DFT results

formula; case; theory; remark; result
fluorinated m-HfO2(-111), F areal density 18.3 × 10¹⁴ cm⁻²; ligand transfer F* + Al(C2H5)3 → C2H5* + AlF(C2H5)2, which hands C2H5 to a top Hf atom (originally bonded to 5 F and 3 O), cell area 1.31 nm²; r²SCAN+rVV10; "not checked against measurements; the starting site has a lower form; the surface is metastable, as it has a lower form"; "energy of the most strongly bound state found (relative to the separated reactants) -2.05 eV; reaction energy (from the most strongly bound state found to the separated products) 2.20 eV"
MgF2(110); ligand transfer F* + AlCl2(CH3) → Cl* + AlFCl(CH3), which hands Cl to a top Mg atom (originally bonded to 5 F), 1.58 nm² cell; rev-vdW-DF2//r²SCAN+rVV10; not checked against measurements; energy of the most strongly bound state found (relative to the separated reactants) -2.03 eV
fluorinated α-Al2O3(0001), with 10.2 F per nm²; ligand transfer F* + HCl → Cl* + HF, which hands Cl to a top Al atom (originally bonded to 2 O and 2 F), 1.37 nm² cell; r²SCAN+rVV10; "not checked against measurements; the starting site has a lower form"; "energy of the most strongly bound state found (relative to the separated reactants) -0.69 eV; reaction energy (from the most strongly bound state found to the separated products) 0.90 eV"
ScF3(100) at its fivefold site; ligand transfer F* + SiCl2(CH3)2 → Cl* + SiFCl(CH3)2, which hands Cl to a top Sc atom (originally bonded to 5 F), cell area 1.62 nm²; HSE06-D3(BJ)//r²SCAN+rVV10; not checked against measurements; "energy of the most strongly bound state found (relative to the separated reactants) -1.53 eV; reaction energy (from the most strongly bound state found to the separated products) 1.20 eV"
HfF4(100); ligand transfer F* + SiCl(CH3)3 → Cl* + SiF(CH3)3, which hands Cl to a top Hf atom (originally bonded to 6 F), 1.52 nm² cell; ωB97M-V//r²SCAN+rVV10; not checked against measurements; "energy of the most strongly bound state found (relative to the separated reactants) -1.54 eV; reaction energy (from the most strongly bound state found to the separated products) 1.38 eV"
6-fold site of α-AlF3(01-12); ligand transfer F* + Al(C2H5)3 → C2H5* + AlF(C2H5)2, which hands C2H5 to a top Al atom (originally bonded to 6 F), cell area 1.92 nm²; RPBE//r²SCAN+rVV10; not checked against measurements; energy of the most strongly bound state found (relative to the separated reactants) -0.44 eV